Computed values

GGA-PBEsol predicts that the Ni$_{3}$Co$_{2}$Fe(100) surface [C2/m] (4.0 Å thick) has a density of states N(E) averaged over approximately E$_{F}$ ± 0.2 eV of 1.075 states/eV per atom, a spin polarization near the Fermi level of -75.30 % and a highest spin magnetic moment among all atomic sites of 2.826 μ_B.
r2SCAN meta-GGA predicts that the ZrSi$_{2}$(001) surface [Cmcm] (9.2 Å thick) has a density of states N(E) averaged over approximately E$_{F}$ ± 0.2 eV of 0.367 states/eV per atom.
GGA-PBEsol predicts that a film with its surfaces parallel to the (110) planes of ZnCuAgPt (thickness t ≈ 9 Å (ordered-cell indices), Au substitution at the outermost Ag sites) has a density of states N(E) averaged over approximately E$_{F}$ ± 0.2 eV of 0.382 states/eV per atom.
PBE+U gives the (11-20) surface of PtCoO2 [R-3m] (7.0 Å film) a density of states N(E) averaged over approximately E$_{F}$ ± 0.2 eV of 0.284 states/eV per atom.